First-principles data

r2SCAN predicts that Rb2Mo3O10 in C2/c has an energy of formation of -2.21 eV/atom. r2SCAN predicts that cubic Ni12Co3Si32 in Im-3m (no spin) has an energy of formation of -0.34 eV/atom. PBEsol predicts that rhombohedral NpCe3O8 in R-3m has an energy of formation of -3.40 eV/atom. PBEsol gives hexagonal Ru7B3 in P63mc an energy of formation of -0.14 eV/atom. r2SCAN predicts that monoclinic Ir2BaSi2 in P21/c has an energy of formation of -0.96 eV/atom. r2SCAN predicts that trigonal ZrLa2N3 in P-3m1 has an energy of formation of -1.63 eV/atom. r2SCAN gives monoclinic Ba2CaB2O6 in C2/m an energy of formation of -3.10 eV/atom. r2SCAN predicts that hexagonal Sn6Fe6Zr in P6/mmm has an energy of formation of -0.04 eV/atom. PBEsol predicts that rock-salt ZrN has an energy of formation of -1.93 eV/atom. Experiment gives it a formation enthalpy of -365.3 kJ/mol (298.15 K). r2SCAN gives Mn3Co2 in R-3m an energy of formation of -0.13 eV/atom. r2SCAN gives rhombohedral HfSc4N5 in R-3m an energy of formation of -2.17 eV/atom. r2SCAN gives Sr3SiO5 in I4/mcm an energy of formation of -3.21 eV/atom. r2SCAN predicts that rhombohedral TaHfC2 in R-3m has an energy of formation of -0.94 eV/atom. r2SCAN gives thiospinel Rh2CuS4 an energy of formation of -0.58 eV/atom. r2SCAN gives B2C18O4F12 in C2/c an energy of formation of -0.87 eV/atom. r2SCAN gives orthorhombic CoFeMn2P2 in Pmc21 an energy of formation of -0.58 eV/atom.